DFT results

Within HSE06 hybrid DFT, an added C atom (bonded to 1 O at 1.20 Å, 1 C at 1.53 Å and 1 Si at 1.92 Å; 0.8 Å into the amorphous SiO2 from the interface) at interstitial C (charge 0; 0.8 Å into the amorphous SiO2 from the interface) in a stack of SiO$_{2}$ on (11$\bar{2}$0)-oriented SiC (4H polytype) (remark: one small model of the interface; atoms move off their sites) is found to have an intrinsic-atomic-orbital (IAO) charge of C (ground state) of 0.10 e.